Computed values

GaZnMgAuCa (space group C2) was studied in r²SCAN+SOC, where its atomic volume equals 20.4 Å³ per atom. Within DFT (PBEsol), Ga5AlCu2La2 (space group Amm2) is found to have an atomic volume of 18.7 Å³ per atom. Pt4Rh5Ir (space group P4/mmm) was studied in DFT (r2SCAN), where its density of states N(E) averaged over approximately E_F ± 0.4 eV equals 1.450 states/eV per atom. Within LAK, a neutral S-on-Te antisite defect in Sc2TeS (space group R3m) (28-site supercell, all Δμ = 0 relative to the elemental phases) (remark: doubtful: it includes the strain energy of another functional's geometry) is found to have an E_form of -1.49 eV. Within WC, Bi substituting for Cu in CuMg4O5 (space group I4/mmm) (sublattice concentration 1/5) is found to have a density of states N(E) averaged over approximately E_F ± 0.4 eV of 0.173 states/eV per atom, a total spin magnetic moment of the cell of 0.006 Bohr magnetons and a maximum local spin moment of 0.001 Bohr magnetons. a (100)-oriented Zn2NBr surface (space group Pna2_1) (12.4 Å thick film) was studied in vdW-DF-cx, where its ionization energy equals 5.59 eV. ScFe4P2 (space group P42/mnm) was studied in DFT (PBEsol), where its E_f equals -0.83 eV atom⁻¹. MnTi2Te6 (space group P-3m1) was studied in PBEsol+DMFT, where its largest paramagnetic-state d-shell local moment at long times equals 3.105 Bohr magnetons and its largest instantaneous d-shell magnetic moment equals 3.339 Bohr magnetons. Er substituting for Mo in molybdenite (molybdenum disulphide) (space group P6_3/mmc) (sublattice concentration 1/8) was studied in PBEsol+DMFT, where its largest paramagnetic-state d-shell local moment at long times equals 0.385 Bohr magnetons and its largest instantaneous d-shell magnetic moment equals 1.776 Bohr magnetons. a (110)-oriented GaZn4Zr5 surface (space group P4/mmm) (6.5 Å thick film) was studied in DFT (PBEsol), where its vacuum work function equals 3.84 eV. A neutral vacant B site in AlBNP (space group R3m) (cell size N_atoms = 64) was studied in r²SCAN+D3(BJ) (remark: doubtful: the moment doesn't fit the electron count, so bands are partly filled on this k-mesh), where its total spin magnetic moment of the cell equals 0.778 Bohr magnetons and its maximum local spin moment equals 0.094 Bohr magnetons. A neutral Pd vacancy (site 2 of 3) in Pd5In6 (space group C2/m) (33-atom cell) was studied in DFT (r2SCAN), where its density of states N(E) averaged over approximately E_F ± 0.4 eV equals 0.327 states/eV per atom. Within SCAN, HfZrMoGe2 (space group Cmmm) is found to have a density of states N(E) averaged over approximately E_F ± 0.4 eV of 0.328 states/eV per atom. a (101)-oriented Y3Ge2 surface (space group P4/mbm) (5.5 Å thick film) was studied in r²SCAN+SOC, where its calculated E_g equals 0.00 eV. Within DFT (r2SCAN), Cu substituting for Ni (next to 8 Ni and 4 Ti) in Ni6TiGe (space group P4/mmm) (sublattice concentration 1/24) is found to have a density of states N(E) averaged over approximately E_F ± 0.4 eV of 0.477 states/eV per atom. Within DFT (r2SCAN), As substituting for Te in InAgSeTe (space group R3m) (sublattice concentration 1/7) is found to have a substitutional energy of 0.70 eV. Within DFT (PBEsol), B substituting for Si (site 3 of 7) in Ge5Si7 (space group Pmm2) (1 in 28) is found to have a calculated widest gap in the density of states around E_F of 0.237 eV and a calculated HOMO-LUMO gap of 0.000 eV. Within DFT (r2SCAN), a (101)-oriented rutile magnesium fluoride surface (space group P4_2/mnm) (12.8 Å thick film) is found to have an ionization energy of 8.80 eV. Mn substituting for Ta in trirutile zinc tantalate (sublattice concentration 1/8) was studied in PBEsol+U (remark: doubtful: the moment doesn't fit the electron count, so bands are partly filled on this k-mesh), where its calculated widest gap in the density of states around E_F equals 1.463 eV and its calculated HOMO-LUMO gap equals 0.000 eV. As measured, undoped ZnTa2O6 (Pbcn) has a band gap of 4.36 eV. A neutral Pd-on-Zn antisite defect in ZnPd2Mg (space group P4/mmm) (cell size N_atoms = 32) was studied in r²SCAN-L, where its density of states N(E) averaged over approximately E_F ± 0.4 eV equals 0.266 states/eV per atom. Ag2HgGeTe3S (space group P1) was studied in DFT (r2SCAN), where its harmonic mean of the directional hole effective masses equals 0.186 m₀ and its mixing enthalpy with respect to I-4 Ag2HgGeTe4 and I-4 Ag2HgGeS4 equals 14.29 meV atom⁻¹. Within r²SCAN+D3(BJ), V3TiZr2N8 (space group Cm) (remark: doubtful: the cell and its end members may not have kept one structure) is found to have a mixing enthalpy with respect to Cmcm ZrTi2N4 and Cmcm ZrV2N4 of -3.264 meV atom⁻¹. Within DD-PBE0, Ru substituting for Si in hafnon (hafnium silicate) (sublattice concentration 1/8) is found to have a calculated widest gap in the density of states around E_F of 3.014 eV, a calculated HOMO-LUMO gap of 3.014 eV, a total spin magnetic moment of the cell of 2 Bohr magnetons and a maximum local spin moment of 1.100 Bohr magnetons. Experimentally, undoped HfSiO4 (amorphous) has a band gap of 6.0 eV. Within hybrid DFT (HSE06), a (101)-oriented Fe3V2Ta surface (space group P4/mmm) (10.7 Å thick film) is found to have a calculated E_g of 0.00 eV. Within hybrid DFT (HSE06), Mg2Cu4SiGeSe3S5 (space group Cm) is found to have a calculated E_g of 2.03 eV. La4PtPd3 (space group Pmm2) was studied in DFT (r2SCAN), where its cell length a equals 3.979 angstrom, its lattice parameter b equals 4.602 angstrom and its cell parameter along the c axis equals 11.15 angstrom. Within DFT (PBEsol), Sn2Rb2KCl8 (space group P-1) is found to have a calculated E_g of 0.00 eV. Within SCAN0, SnPb3MgS5 (space group Cm) is found to have a calculated widest gap in the density of states around E_F of 1.673 eV and a calculated HOMO-LUMO gap of 1.673 eV. Within optB88-vdW, Cd substituting for Mg in Mg3Co4Si4 (space group I-43m) (1 in 12) is found to have a density of states N(E) averaged over approximately E_F ± 0.4 eV of 0.411 states/eV per atom. The (100) surface of MgZnO2 (space group Pmma) (19.1 Å film) was studied in DFT (r2SCAN), where its surface formation energy equals 0.96 J/m^2. Within hybrid DFT (HSE06), AgRuO4 (space group P-1) is found to have a density of states N(E) averaged over approximately E_F ± 0.4 eV of 0.254 states/eV per atom. A neutral S-on-Te antisite defect (site 2 of 3) in Ga8Te3Se4S (space group Pm) (cell size N_atoms = 32) was studied in HSE06+D3(BJ), where its calculated widest gap in the density of states around E_F equals 1.469 eV and its calculated HOMO-LUMO gap equals 1.469 eV.